First-principles data

amorphous Nb/W-doped TeO2 (7 cation % Nb and 5 cation % W) | DFT-r2SCAN (remark: a learned potential made the glass) | static dielectric constant 24.0
amorphous silicon-selenium-sulfur (15 at.% Si, 53 at.% Se and 32 at.% S) | DFT-r2SCAN (remark: a learned potential made the glass) | static dielectric constant 5.85